Calculated properties

formula; space group; system; theory; remark; result
ordered Sn₀.₅Ge₀.₂₅Si₀.₂₅O₂; Imm2; (001) in-plane biaxial strain of -3.6%; GGA-PBE; -; "harmonic mean of the directional hole effective masses 1.332 m_e; energy relative to the unstrained structure 28.57 meV atom⁻¹; mean in-plane stress (negative in compression) -12.29 GPa"
ordered Si₀.₅Ge₂.₅N₄; Pm; (001) in-plane biaxial strain of -3%; LAK; doubtful; harmonic mean of the directional hole effective masses 3.089 m_e
ordered GeS₀.₁₂₅Se₀.₈₇₅; Pm; -; DFT-LDA; -; harmonic mean of the directional hole effective masses 0.329 m_e
ordered Sc₀.₅Al₀.₅N; R-3m; +3% [11-20] uniaxial strain, lateral dimensions fixed; optB88-vdW; -; "harmonic mean of the directional hole effective masses 0.492 m_e; energy relative to the unstrained structure 11.95 meV atom⁻¹; stress along the uniaxial loading direction (positive for tension) 12.41 GPa"